Simulation summary

crystal  system  theory  remark  result
clean AlN(000-1)-2×2 with Al adatoms  reaction N2H4(g) → NH2* + NH2* (dissociative adsorption; NH2 goes to the Al adatom and NH2 to the N rest atom) at an adatom and the nearest rest atom (bare Al and bare N), 1.00 nm² cell  HSE06-D3(BJ)//r2SCAN+rVV10  r2SCAN+rVV10 missed its lab check on barriers  transition-state energy relative to the adsorbed state 1.56 eV; transition-state energy relative to the separated reactants -0.68 eV; reverse activation energy 2.60 eV
silicon-I  In–Au complex (In$_{Si}$–Au$_{Si}$), charge -1, spin 1/2, about Cs symmetry, nucleus: Si with 4 Si at 2.36 Å, 3.82 Å from the atom with the most spin, mean of 2 alike  DD-PBE0 on HSE06 geometries  -  integrated spin magnetization in the atom's Voronoi volume 0.029 electrons
wurtzite ZnO:La with 8.33% cation-site substitution and 4.17% of cation sites vacant for charge compensation  no applied stress, one quasirandom Zn$_{42}$La$_4$O$_{48}$ supercell, single-domain homogeneous reversal by way of the h-BN-type structure  PBEsol  the same calculation in r2SCAN+rVV10 missed its lab check; real films switch at far lower fields  theoretical intrinsic coercivity from the steepest slope of the polarization-reversal path, forward 14.1 MV/cm; backward intrinsic coercive field (maximum-slope estimate from the switching path) 13.2 MV/cm
CO$_2$ on the GaN(0001) surface with 3/4 ML NH$_2$ and 1/4 ML NH$_3$ on the top Ga atoms  molecular adsorption, coverage 0.95 nm⁻²  r2SCAN+rVV10  the slab has an unscreened polarization field; at best metastable, as a reacted form is lower in r2SCAN+rVV10  shortest adsorbate-surface C(ads)···N(surf) contact (non-bonded) 2.99 angstrom; largest C-O bond length change upon adsorption 0.002 angstrom
regular Sn-Al bond with added F near the interface of amorphous Al2O3 on SnO(001)  0.7 Å from interface 1 on the SnO side  TASK  one site in one model; one charge is only metastable; the passivant doesn't stay bonded at the defect; the same calculation in HSE06 missed its lab check  ε(+1/-1) − E$_{VBM}$, SnO -0.44 eV
an O vacancy holding two H in amorphous Ga-Zn oxide (Ga:Zn = 1:5)  mean over sites  HSE06 (relaxed in HSE06)  a learned potential made the glass; not checked against measurements  easiest single-hop barrier for hydrogen migration among the metal cations, charge state 0 0.79 eV; lowest single-step E$_a$ (2 M–H → M–H + O–H, q = 0) 1.76 eV; minimum single-hop activation energy for 2 M–H → H$_2$ (q = 0) 2.08 eV
initial intermediate of aqueous F⁻ cleavage of the Si-Ge bond in Si(OH)F$_2$-GeH$_3$, a cluster model for SiGe  3 further explicit waters, etchant at 1 mol/L, associative path; at this point: adduct  ωB97M-V/SMD//B3LYP-D4  -  bond order (Wiberg) of the Si–Ge linkage to the departing fragment 0.86; IAO-derived charge of the silicon center 1.68 e; IAO-derived partial atomic charge on the Ge being displaced 0.09 e
amorphous In-Ga-Zn oxide (In:Ga:Zn = 2:1:3)  In atom (with a share of the trapped electrons; neighbours O at 2.20, 2.22, 2.23 and 2.48 Å; nearest metal Ga at 2.67 Å; 2.86 Å from the defect) at interstitial H (charge -1; as a hydroxyl; nearest metals In at 2.5 Å, In at 2.5 Å, Zn at 2.9 Å, In at 2.9 Å and Zn at 3.0 Å)  HSE06 on r2SCAN geometries  such values missed their lab check, which had only other elements; a learned potential made the glass; metals trap two of the electrons, and in HSE06 such forms are almost never as stable as charge +1; includes a lasting rearrangement of the glass  ¹¹⁵In C_Q 292 MHz; quadrupole asymmetry parameter η 0.30